Calculated properties

Q: What does HSE06 hybrid DFT give for Cs11TlBi4O12 (R3)?
A: The computed minimum direct band gap is 3.59 eV, the computed E_g^SOC is 3.30 eV, the D_calc is 5.50 g/cm3 and the formation energy ΔE_cp relative to the most competing phases is 3 meV per atom.